{"formula": "NpK2O2Br4", "sg": "C2/m", "xc": "r2SCAN+U", "net magnetic moment [μB/atom]": 0.00}
{"formula": "ScTi2P", "sg": "Cmcm", "xc": "r²SCAN", "net magnetic moment [μB/atom]": 0.36}